Simulation summary

1. Li₂ZnSnSe₂Te₂ (C2): PET-OMat-S (machine-learned potential) softest optical mode frequency at q = 0 (negative if unstable) 56.47 1/cm
2. palmierite-type Ba₃Nb₂O₈: GGA-PBEsol softest optical mode frequency at q = 0 (negative if unstable) -60.18 1/cm, ⟨ε∞⟩ 3.888, long-wavelength index of refraction (isotropic average) 1.972, extraordinary minus ordinary refractive index 0.035
3. magnesium mercury zinc sulfide Mg₂Hg₃Zn₃S₈ (P3m1): PET-OMAD-S+D3(BJ) (machine-learned potential) softest optical mode frequency at q = 0 (negative if unstable) 14.82 1/cm
4. La₂Pt₄ZnAg₃ intermetallic (C222), +1% biaxial strain parallel to (100): r²SCAN softest optical mode frequency at q = 0 (negative if unstable) 40.53 1/cm